r2SCAN+rVV10 gives MgSb3 (Im-3m, No. 229) a net spin moment of 0.0 μ_B/atom.
r2SCAN+U predicts that La2NiMnO6 (P21/c) has a bulk elastic modulus of 167 GPa.
DFT-HSE06 gives defect chalcopyrite Ga2MnS4 (remark: without scattering by spins) a κL along a at 300 K (HSE06, BTE) of 10.26 W/mK, a HSE06-BTE κl ∥ b at 300 K of 10.26 W/mK, a phonon thermal conductivity along c at 300 K from Boltzmann transport calculations with the HSE06 hybrid functional of 14.75 W/mK, a direction-averaged LTC in the isotopically pure limit at 300 K (phonon BTE at the HSE06 level) of 11.89 W/mK and a lattice thermal conductivity along the most conductive direction at 300 K from the Boltzmann transport equation with HSE06 of 14.75 W/mK.
DFT-r2SCAN predicts that Au5Si3 (C2/m) has a cell volume per atom of 18 A^3/atom.
r2SCAN+rVV10 predicts that AcLaO2Te (I4mm, No. 107) has a theoretical smallest direct gap of 2.70 eV.
DFT-r2SCAN predicts that Mn2Ba4O7 (Cmce, No. 64) has a bulk elastic modulus of 96 GPa.
DFT-r2SCAN predicts that HfTaP2 (P63/mmc) has an E_form of -0.9 eV atom⁻¹.
r2SCAN+rVV10 predicts that the (101) surface plane of Ag2Li3NaSb2 (P-4m2, No. 115) (remark: may be polar) has a γ_surf of 0.6 J m-2.